A neutral Ba interstitial (Ba_i) in barium palladium arsenide BaPd2As2 (space group P2/m) (30 atoms per supercell, pure elements as reference) was studied in rSCAN (remark: doubtful: it includes the strain energy of another functional's geometry), where its formation energy equals 2.35 eV.
Within PBE0@PBE, the (110) surface of aluminum nitride AlN (space group F-43m) (9.3 Å thick film) is found to have a calculated band gap of 4.65 eV. Experiment gives bulk AlN (zinc blende, F-43m) a band gap of 5.34 eV (indirect).